DFT results

formula  symmetry  system  theory  remark  result  expt.
LiCu₅As₂Se₈  P-4, #81  -  r2SCAN  -  magnetic moment 0.0 Bohr magnetons per atom  -
SnS  P2₁/m, #11  -  r2SCAN+rVV10  -  theoretical density 5.17 g/cm^3; energy of cohesion 3.78 eV per atom  SnS (Pnma): cohesive energy 682 kJ/mol (heats of formation); SnS (orthorhombic, Pnma): density 5.2 g/cm³
Sc5Se5S3  P21  (001) surface  r2SCAN+rVV10  -  ionization potential (IP) 5.8 eV  -
Cs₁₆Ag₇Bi₈IrBr₄₈  I4/m, #87  -  HSEsol  -  mean atomic volume 35 Å³/atom  -
Li6Mg5Sb4O16F4  I-4  -  r2SCAN  -  mean atomic volume 11 Å³/atom  -
Nd₈O₉Se₃(401) surface  P2₁/m, #11  -  r2SCAN  -  surface energy γ 0.7 J m-2  -
NaMn2FeO6  Pnma  -  PBE0  -  magnetic moment 0.1 Bohr magnetons per atom  -
Ac₅Ge₃(10-12) surface  P6₃/mcm, #193  -  r2SCAN+rVV10  -  WF 2.9 eV  -
Lu₄Ni₃Si₃I  Pmm2, #25  -  r2SCAN  -  mean atomic volume 20 Å³/atom  -
cubic BaZrO3  Pm-3m  neutral O vacancy  HSE06  -  vacancy-induced change in total magnetic moment 0.00 μ_B  -
CsNbTeO₆  P312, #149  neutral oxygen-site vacancy (V_{O}), O-rich conditions  HSE06  -  defect formation enthalpy ΔH_f 1.9 eV  -
TiRh₂Ga₂  P-3m1, #164  -  r2SCAN  -  B_0 165 GPa  -
Ag₂CuTaS₄  P-42m, #111  -  HSE06  -  theoretical E_g (direct) 3.30 eV; theoretical E_g (with SOC) 2.80 eV  -
CsHf₁₁Bi₃  P-3m1, #164  -  r2SCAN+rVV10  -  flatness of the crystal's equilibrium form 7.58; fraction of the Wulff shape covered by the predominant {hkl} family 80 %; weighted surface energy of the Wulff shape 0.40 J m-2; formation energy E_f of 5 nm NPs 0.090 eV per atom; sphericity of the Wulff shape 0.50  -
Ti3BO  Cmcm  (131) surface  r2SCAN  -  surface energy γ 2.3 J m-2  -
NaLiMg₄Al₁₀Te₂₀  I-4, #82  -  r2SCAN+rVV10  -  mean atomic volume 32 Å³/atom  -
Li₂Sr₄BiAsTe₂  Pmmn, #59  -  HSE06  -  theoretical E_g (direct) 1.62 eV; theoretical E_g (with SOC) 1.27 eV  -
NaNd₂FeO₆  P2₁, #4  -  r2SCAN+U  -  theoretical density 5.92 g/cm^3; energy above the convex hull of competing phases 121 meV atom⁻¹  -
Ba₂CuRuO₆  P6₃/mmc, #194  -  r2SCANh  -  mean atomic volume 13 Å³/atom  -
Nb₈Rh₈GaGe₇  F-43m, #216  -  r2SCAN  -  heat of formation -0.6 eV per atom  -
Ca3SnO  R-3m  (10-17) surface  r2SCAN  may be polar  surface energy γ 1.1 J m-2  -
BaC₆  P6₃/mmc, #194  -  r2SCAN+rVV10  -  mean atomic volume 12 Å³/atom  -
LiAgAl₆(110) surface  Fm-3m, #225  -  r2SCAN  -  surface energy γ 0.8 J m-2  -
NbTeSe  P-3m1, #164  -  r2SCAN+rVV10  -  B_0 39 GPa  -
Fe₄GaAl₅  Pmmm, #47  -  r2SCAN  -  theoretical density 5.49 g/cm^3; energy above the convex hull of competing phases 91 meV atom⁻¹; energy of cohesion 4.09 eV per atom; density of states at the Fermi energy 0.38 per eV per atom  -
wadsleyite (Mg2SiO4)  Imma  -  r2SCAN  -  theoretical density 3.47 g/cm^3; energy above the convex hull of competing phases 38 meV atom⁻¹; energy of cohesion 5.82 eV per atom  density 3.44 g/cm³ (β, polycrystal, 298 K, hot-pressed specimen)
Mg2PtO4  Cm  -  r2SCAN  -  theoretical density 6.58 g/cm^3; energy above the convex hull of competing phases 37 meV atom⁻¹; energy of cohesion 4.89 eV per atom  -
PtCuBe₄(110) surface  F-43m, #216  -  r2SCAN  -  surface energy γ 2.3 J m-2  -
Ba2NbVRe2O14  R3  -  r2SCAN  -  mean atomic volume 15 Å³/atom  -
BiTeOF7  P21  -  HSE06  -  theoretical band-gap energy 4.6 eV  -
VFeRuAl(001) surface  P4/nmm, #129  -  r2SCAN  -  surface energy γ 2.1 J m-2  -
Zr₆AlTe  Cmcm, #63  -  r2SCAN  -  mean atomic volume 22 Å³/atom  -